Simulation summary

ωB97X-D3(BJ) predicts that gaseous SnHI (name: hydridoiodotin) has a Hirshfeld charge on the Sn atom of 0.32 e, a Hirshfeld charge on the H atom of -0.13 e and a Hirshfeld charge on the I atom of -0.19 e.
ωB97X-D3(BJ) predicts that gaseous Sn(NHMe)(NEtMe) (name: (ethylmethylamido)(methylamido)tin) has a Hirshfeld charge on the Sn atom of 0.34 e, a Hirshfeld charge on the methylamido ligand of -0.18 e and a Hirshfeld charge on the ethylmethylamido ligand of -0.16 e.
ωB97X-D3(BJ) predicts that gaseous SnS2 (name: tin disulfide) has a Hirshfeld charge on the Sn atom of 0.58 e and a Hirshfeld charge on each S atom of -0.29 e.
ωB97X-D3(BJ) predicts that gaseous SnCl2(C2H4)⁺ (doublet, cation of: dichloro(ethylene)tin) has a Hirshfeld charge on the Sn atom of 0.69 e, a Hirshfeld charge on each Cl atom of -0.05 e, a Hirshfeld charge on the ethylene ligand of 0.41 e, a Hirshfeld spin population on the Sn atom of 0.52, a Hirshfeld spin population on each Cl atom of 0.16 and a Hirshfeld spin population on the ethylene ligand of 0.16.
ωB97X-D3(BJ) predicts that gaseous Sn(NMe2)2 (name: bis(dimethylamido)tin) has a Hirshfeld charge on the Sn atom of 0.35 e and a Hirshfeld charge on each dimethylamido ligand of -0.17 e.
ωB97X-D3(BJ) gives gaseous SnH3F (name: fluorotrihydridotin) a Hirshfeld charge on the Sn atom of 0.54 e, a Hirshfeld charge on each H atom of -0.07 e and a Hirshfeld charge on the F atom of -0.32 e.
ωB97X-D3(BJ) predicts that gaseous Sn(NMe2)⁻ (triplet, anion of: (dimethylamido)tin) has a Hirshfeld charge on the Sn atom of -0.51 e, a Hirshfeld charge on the dimethylamido ligand of -0.49 e, a Hirshfeld spin population on the Sn atom of 1.78 and a Hirshfeld spin population on the dimethylamido ligand of 0.22.
ωB97X-D3(BJ) predicts that gaseous SnMe(NH2)3⁺ (doublet, cation of: triamido(methyl)tin) has a Hirshfeld charge on the Sn atom of 0.79 e, a Hirshfeld charge on the methyl ligand of 0.06 e, a least positive Hirshfeld charge on one amido ligand of -0.06 e, a most positive Hirshfeld charge on one amido ligand of 0.14 e, a Hirshfeld spin population on the Sn atom of 0.01 and a Hirshfeld spin population on the methyl ligand of 0.00.